Formula & Symmetry & System & experiment & Method & Remark & Result \\
\hline
chalcopyrite BeGeAs2 & - & - & - & HSE06 & - & lattice thermal conductivity along the a axis at 300 K from the Boltzmann transport equation with HSE06 50.98 W m⁻¹ K⁻¹; lattice contribution to the thermal conductivity along b at 300 K (Boltzmann transport, HSE06 hybrid functional) 50.98 W m⁻¹ K⁻¹; lattice thermal conductivity along the c axis at 300 K (BTE, HSE06) 49.99 W m⁻¹ K⁻¹; phonon mean free path at 50% cumulative lattice thermal conductivity at 300 K (BTE, HSE06) 513.6 nm; average isotopically pure lattice thermal conductivity at 300 K (BTE, HSE06) 53.54 W m⁻¹ K⁻¹; relative weight of the four-phonon channel in the scattering of phonons that carry heat, from HSE06-based Boltzmann transport at 300 K 6.0 % \\
ErBiCl6 & C2, No. 5 & (001)-oriented surface & - & r2SCAN+rVV10 & 4f levels left out & valence band maximum below the vacuum level 8.01 eV \\
alpha-Li2O & - & - & refractive index = 1.644 (cubic, at 589 nm, 298 K) & HSE06, on the structure from r2SCAN+rVV10, of the electrons alone, at long wavelengths & - & Δn (HSE06) 0.000; refractive index n (HSE06) 1.640 \\
Sc5GeTe5 & C2/m & - & - & r²SCAN & - & modulus of rigidity 39 GPa; Young's modulus 95 GPa \\